First-principles data

Formula  Symmetry  Theory  Bulk elastic modulus [GPa]
tetragonal Ca2Ir4ZnGe3  P-4m2  PBEsol  148